Simulation summary

We ran HSE on the (010) surface of HgSn3SbAs (P2_1/m) (6.1 Å slab) and found that its vacuum work function is 4.0 eV.
When Mo3B4 (Immm) is calculated with HSE, the electronic density of states near the Fermi level (within about 0.4 eV) is 0.343 states/eV per atom.
We ran r²SCAN+SOC on NbRhPt3 (Cmcm) and found that its electronic density of states near the Fermi level (within about 0.2 eV) is 0.763 states/eV per atom.
We ran HSE on Pb3S2Te (P-1) and found that its theoretical largest energy gap near the Fermi level is 1.013 eV and its theoretical E_gap (HOMO-LUMO) is 1.013 eV.
We ran HSE12s on NbPt9Zn2 (P4/mmm) and found that its electronic density of states near the Fermi level (within about 0.4 eV) is 0.492 states/eV per atom.
When a Li-on-Ir substitution in IrPd7 (Fm-3m) (sublattice concentration 1/4) is calculated with SevenNet-0 (machine-learned potential), the substitution energy is -1.9 eV.
We ran GGA-PBEsol on CsCrSe2 (R-3m) and found that its single-crystal elastic constant C33 is 91.34 GPa, its single-crystal elastic constant C44 is 29.82 GPa, its maximum site-projected spin moment is 3.003 Bohr magnetons, its Poisson's ratio (Voigt–Reuss–Hill average) is 0.254, its longitudinal acoustic velocity (polycrystalline average) is 3.911 km/s and its speed of sound (shear waves, polycrystal) is 2.245 km/s.
We ran GGA-PBEsol on Ba5Zn3Cd3 (P-6m2) and found that its average volume per atom is 32 Å³ per atom.